supported Re_5 cluster on bare MgO(100), energetically best arrangement flat on the substrate by r2SCAN+rVV10 (remark: the flat form isn't level) → shortest Re-Re distance within the cluster 2.30 Å, shortest distance to a surface O atom 2.09 Å, net Bader charge on the cluster -0.57 e, net Hirshfeld spin moment on the cluster 0.7 μB, adhesion energy against the free cluster frozen in this shape (positive if bound) 5.45 eV